{"formula": "diffusive transport of zirconium along the Σ3[1-10](112) symmetric tilt GB in molybdenum (bcc)", "xc": "DFT (r2SCAN)", "remark": "this method missed its lab check", "energy difference between substitutional Zr and the most stable state of Zr there [eV]": 0.00, "substitutional zirconium–molybdenum vacancy pair energy relative to the most stable zirconium state there [eV]": 2.24}
{"formula": "Zr diffusion along the Σ11 symmetric tilt grain boundary of fcc Rh with boundary plane (113) and tilt axis [1-10]", "xc": "DFT (PBEsol)", "remark": "the same calculation in r2SCAN missed its lab check", "energy difference between substitutional Zr and the most stable state of Zr there [eV]": 0.00, "substitutional zirconium–rhodium vacancy pair energy relative to the most stable zirconium state there [eV]": 0.91}